Simulation summary

B2 AlRh; DFT (LDA); density of states within about 0.4 eV of the Fermi level: 0.335 states/eV per atom
Ta3NbC4 in Pmmm; optB88-vdW; density of states within about 0.4 eV of the Fermi level: 0.320 states/eV per atom
scandium niobium iridium boride (ScNbIr6B) in F-43m, tantalum replacing niobium, 1 in 4; DFT (PBE); density of states within about 0.4 eV of the Fermi level: 0.411 states/eV per atom
Ag2Cu2ZnCd in Imm2; optB88-vdW; density of states within about 0.4 eV of the Fermi level: 0.333 states/eV per atom
Hf3TiN4 in Pm-3m, Zr substituting for Ti, 1 in 4; rev-vdW-DF2; density of states within about 0.4 eV of the Fermi level: 0.339 states/eV per atom
Co2Al in P-3m1, neutral Al vacancy, 36-atom cell; DFT (PBEsol); density of states within about 0.4 eV of the Fermi level: 1.052 states/eV per atom; spin polarisation near the Fermi level: -52.82 %; net spin moment of the cell: 24.43 μB; largest spin moment on one atom: 1.779 μB
Au2PbP2 in Cmcm, neutral P vacancy, 30-atom cell; PBE+D3(BJ); density of states within about 0.4 eV of the Fermi level: 0.298 states/eV per atom
calcium magnesium hafnium phosphide (CaMgHf2P4) in P4/mmm, gold replacing magnesium, 1 in 8; DFT (PBE); density of states within about 0.4 eV of the Fermi level: 0.244 states/eV per atom
SnSiGe2 in P3m1; DFT (PBEsol); density of states within about 0.4 eV of the Fermi level: 0.120 states/eV per atom; energy of mixing from SnSi3 and SnGe3 in the P3m1 structure: 6.656 meV/atom
RhSb2Se8 in P-1; DFT (PBEsol); density of states within about 0.4 eV of the Fermi level: 0.352 states/eV per atom
Sn3Si5 in P1, neutral Si-on-Sn antisite (next to 1 Si and 3 Sn), 32-atom cell; DFT (PBE); density of states within about 0.4 eV of the Fermi level: 0.131 states/eV per atom
rock-salt TaC in Fm-3m; DFT (r2SCAN); density of states within about 0.4 eV of the Fermi level: 0.300 states/eV per atom